{"formula": "HfO2", "sg": "Pca21", "case": "Al on Hf's site next to Ta on Hf's site, in its lowest form at each charge", "xc": "DD-r²SCAN", "remark": "not checked against measurements", "transition level above valence band (0/-1) [eV]": 5.38, "pressure coefficient of the transition level's height above the valence band (0/-1) [meV/GPa]": 19, "pressure coefficient of the transition level's depth below the conduction band (0/-1) [meV/GPa]": -8}